First-principles data

trigonal Bi2Na2KRb3 (P3m1), Te atom occupying a Bi lattice site (site 1 of 2), 1 in every 8 substituted | r2SCAN | unit-cell parameter a: 5.815 angstrom | lattice constant c: 11.75 angstrom | average bond length at the dopant site (3 nearest neighbors): 3.461 angstrom | atomic volume change ΔΩ/Ω0: 0.882 %
monoclinic In2Cu2S3Te (C2) | r2SCAN | unit-cell parameter a: 12.78 angstrom | b-axis length: 5.713 angstrom | lattice constant c: 5.679 angstrom | angle between the a and c axes of the conventional cell: 116.2 °
tetragonal CoIrMo2 (P4/mmm), Ni atom occupying a Co lattice site, 1 in every 8 substituted | r2SCAN | unit-cell parameter a: 2.699 angstrom | lattice constant c: 7.561 angstrom | average bond length at the dopant site (12 nearest neighbors): 2.657 angstrom | atomic volume change ΔΩ/Ω0: 0.128 %
orthorhombic Ga3In3As5Sb (Pmm2), Pb atom occupying an In lattice site (next to 4 As), 1 in every 6 substituted | r2SCAN | unit-cell parameter a: 4.235 angstrom | b-axis length: 12.73 angstrom | lattice constant c: 6.034 angstrom | average bond length at the dopant site (4 nearest neighbors): 2.762 angstrom | atomic volume change ΔΩ/Ω0: 2.169 %
cubic Fe13Ge3 (Pm-3m), Mo atom occupying a Ge lattice site, 1 in every 6 substituted | r2SCAN (remark: doubtful) | unit-cell parameter a: 5.776 angstrom | average bond length at the dopant site (8 nearest neighbors): 2.517 angstrom | atomic volume change ΔΩ/Ω0: 0.530 %
monoclinic Sn3Pb4S7 (C2), Ag atom occupying a Pb lattice site (site 3 of 4), 1 in every 8 substituted | PBEsol | unit-cell parameter a: 7.055 angstrom | b-axis length: 28.79 angstrom | lattice constant c: 4.064 angstrom | average bond length at the dopant site (6 nearest neighbors): 2.799 angstrom | atomic volume change ΔΩ/Ω0: -2.715 %
monoclinic VMg5O6 (C2/m) | r2SCAN | unit-cell parameter a: 5.176 angstrom | b-axis length: 8.968 angstrom | lattice constant c: 5.174 angstrom
orthorhombic ZnGaInO4 (Cmcm), Pb atom occupying a Ga lattice site, 1 in every 4 substituted | r2SCAN | unit-cell parameter a: 5.826 angstrom | b-axis length: 9.148 angstrom | lattice constant c: 6.497 angstrom | average bond length at the dopant site (4 nearest neighbors): 2.160 angstrom | atomic volume change ΔΩ/Ω0: 3.872 %
RhSi3As2 (P1), Fe substituting for Rh (site 2 of 2), 1 in 6 | r2SCAN | unit-cell parameter a: 5.244 angstrom | b-axis length: 5.681 angstrom | lattice constant c: 7.717 angstrom | average bond length at the dopant site (6 nearest neighbors): 2.387 angstrom | atomic volume change ΔΩ/Ω0: -0.791 %
tetragonal Al4Pd3Mn (P4/mmm), Re atom occupying a Mn lattice site, 1 in every 4 substituted | PBEsol | unit-cell parameter a: 2.977 angstrom | lattice constant c: 12.42 angstrom | average bond length at the dopant site (8 nearest neighbors): 2.591 angstrom | atomic volume change ΔΩ/Ω0: 1.329 %
tetragonal Ni2PtTi2 (P4/mbm) | r2SCAN | unit-cell parameter a: 6.763 angstrom | lattice constant c: 2.926 angstrom | density ρ: 10.13 g/cm3 | avg. NN distance rNN: 2.454 angstrom | shortest interatomic distance: 2.396 angstrom
cubic ZnMn3C (Pm-3m), Cd atom occupying a Zn lattice site, 1 in every 7 substituted | r2SCAN | unit-cell parameter a: 3.985 angstrom | average bond length at the dopant site (12 nearest neighbors): 2.867 angstrom | atomic volume change ΔΩ/Ω0: 1.143 %
Ga6N3P2As (Pm), Zn substituting for Ga (site 4 of 6), 1 in 12 | r2SCAN | unit-cell parameter a: 6.258 angstrom | b-axis length: 3.451 angstrom | lattice constant c: 8.618 angstrom | mean shortest interatomic distance from the doping site: 1.977 angstrom | atomic volume change ΔΩ/Ω0: -0.872 %
chalcopyrite ZnSnAs2 (I-42d) | HSE06 | unit-cell parameter a: 5.891 angstrom | lattice constant c: 11.77 angstrom; vs expt.: a = 5.852, c = 11.705 Å (tetragonal)
La2Cr2CSi2 (I4/mmm) | r2SCAN | unit-cell parameter a: 4.016 angstrom | lattice constant c: 16.36 angstrom | density ρ: 5.667 g/cm3 | avg. NN distance rNN: 2.294 angstrom | ⟨dNN⟩ for La: 2.541 angstrom
rhombohedral Al4Pt2Co (R-3m) | r2SCAN | unit-cell parameter a: 4.169 angstrom | lattice constant c: 20.31 angstrom | density ρ: 9.075 g/cm3 | avg. NN distance rNN: 2.532 angstrom | shortest interatomic distance: 2.521 angstrom
monoclinic Tl2SrP2 (C2/m) | r2SCAN | unit-cell parameter a: 7.331 angstrom | b-axis length: 4.233 angstrom | lattice constant c: 9.326 angstrom | density ρ: 6.639 g/cm3 | avg. NN distance rNN: 2.788 angstrom | average nearest-neighbor distance around P (CN = 3): 2.711 angstrom
Al2NiPd6, (001)-cut slab, t_film ≈ 12 Å, surface ∥ parent {110}_tet | PBEsol | unit-cell parameter a: 3.983 angstrom | b-axis length: 10.33 angstrom | avg. NN distance rNN: 2.524 angstrom | thickness between the outermost atoms: 10.01 angstrom
trigonal TiP2O6F2 (P-3) | r²SCAN+D3(BJ) | unit-cell parameter a: 5.072 angstrom
D022 Al3Ta, Be atom occupying an Al lattice site (site 1 of 2), doped with 16.7% beryllium | r2SCAN | unit-cell parameter a: 3.756 angstrom | lattice constant c: 8.524 angstrom | average bond length at the dopant site (12 nearest neighbors): 2.774 angstrom | atomic volume change ΔΩ/Ω0: -3.900 %
InGa2P3 (P-4m2) | r2SCAN | unit-cell parameter a: 3.953 angstrom | lattice constant c: 16.89 angstrom
triclinic ScY2La3Te6 (P-1), I atom occupying a Te lattice site (next to 3 La, 1 Sc and 2 Y), 1 in every 18 substituted | r2SCAN | unit-cell parameter a: 4.408 angstrom | b-axis length: 8.967 angstrom | lattice constant c: 10.00 angstrom | average bond length at the dopant site (6 nearest neighbors): 3.290 angstrom | atomic volume change ΔΩ/Ω0: 0.203 %
InGa2As2Sb (I-4m2), Si substituting for Ga, 1 in 10 | r2SCAN | unit-cell parameter a: 4.225 angstrom | lattice constant c: 18.00 angstrom | average bond length at the dopant site (4 nearest neighbors): 2.518 angstrom | atomic volume change ΔΩ/Ω0: 0.675 %
tetragonal Ca2SrBa9 (P4/mmm) | r2SCAN | unit-cell parameter a: 6.931 angstrom | lattice constant c: 15.00 angstrom